| Formula | Symmetry | System | Method | Remark | Surface energy [J/m2] |
|---|---|---|---|---|---|
| Au2PdLa3Mg3 | P-62m, no. 189 | (10-10) surface plane, 20.1 Å film | MACE-MPA-0 (machine-learned potential) | - | 0.81 |
| AgIrMoW | Pmm2, no. 25 | (010) surface plane, 15.7 Å film | HSE06 | doubtful: it includes the strain energy of another functional's geometry | 2.22 |